Calculated properties

rock-salt sodium bromide by PET-OMAD-S (machine-learned potential) → bulk modulus 21 GPa [measured: bulk modulus = 19.9 GPa (298 K)]
ZnMgS2 (#156), +1% uniaxial deformation along [1-100] by PET-MAD-S 1.6 (machine-learned potential) → mean lattice thermal conductivity at 300 K 17.87 W/(m K), lattice thermal conductivity across the c axis at 300 K 19.24 W/(m K), lattice thermal conductivity along the c axis at 300 K 15.14 W/(m K), mean lattice thermal conductivity at 300 K with a single isotope of each element 18.72 W/(m K)
BaMg2O3 (Immm) by HSE06 → theoretical smallest direct gap 4.886 eV
C49 titanium disilicide (#63), +2% equibiaxial strain in (100) by HISS → density of states within about 0.2 eV of the Fermi level 0.185 states/eV per atom, energy relative to the unstrained cell 10.66 meV/atom, mean in-plane stress, positive in tension 6.007 GPa
Ba4In2AlGaO10 (Imm2) by r2SCAN → volume 16 Å³ per atom
Al3CuBa (#107) by PET-OMat-S (machine-learned potential) → shear modulus (Hill average) 31.26 GPa, Young's modulus (Hill average) 78.19 GPa, elastic constant C11 95.11 GPa, elastic constant C12 19.64 GPa, elastic constant C13 42.60 GPa, elastic constant C33 70.74 GPa
Ir2Ti2Ca (#139) by LDA → density of states within about 0.2 eV of the Fermi level 0.830 states/eV per atom
Ca3SbBr3 (Pm-3m) by PET-MAD-S 1.6 (machine-learned potential) (remark: without LO-TO splitting) → top optical phonon 222 cm⁻¹
Zn3NiIr2Ti3 (#189) by optPBE-vdW (remark: doubtful: the average over energy may be far from the value at the Fermi level itself, and can even change the other way) → density of states within about 0.2 eV of the Fermi level 0.798 states/eV per atom
CoHf2N (#63), -2.4% uniaxial deformation along [010] by TM → volume 13 Å³ per atom
Zr2AgAl2 (P4/mbm) by r2SCAN → energy of formation -0.4 eV per atom
alumina (Al2O3) (#160), -1.5% equibiaxial strain in (0001) by r2SCAN → lattice constant a 2.957 Å, lattice constant c 17.44 Å, density 3.844 g/cm³, mean distance to the nearest neighbour 1.849 Å, shortest distance from Al to its first shell of neighbours 1.708 Å, longest distance from Al to its first shell of neighbours 1.970 Å [measured: unstrained Al2O3 (α, R-3c): density = 3.97 g/cm³ (theoretical density)]